Calculated properties

Cs2MoOCl5 in I4mm, substitutional S on the O site, 1 in every 4 substituted by r²SCAN -> lattice constant a 7.299 Å, lattice constant c 10.28 Å, mean distance from the doped site to its nearest neighbour 2.129 Å, change in volume per atom 0.489 %
RhNiP in P4/nmm, substitutional Cu on the Ni site, 1 in every 8 substituted by PET-OMat-S (machine-learned potential) -> substitution energy 1.0 eV